Within HSE06 hybrid DFT, SnCo3Ge2 (P6/mmm) is found to have a theoretical band gap E_g of 0.00 eV.
RuRh4Ga5 (P4/mmm) (constrained to the RuRh4Al5 lattice) was studied in r²SCAN+rVV10, where its theoretical band gap E_g equals 0.00 eV.
SbRh3 (Pm-3m) (+2.4% biaxial strain parallel to (001), zero out-of-plane strain) was studied in PBEsol+SOC, where its theoretical band gap E_g equals 0.00 eV.
Within HSE06 hybrid DFT, LaAu2Ga2 (I4/mmm) is found to have a theoretical band gap E_g of 0.00 eV.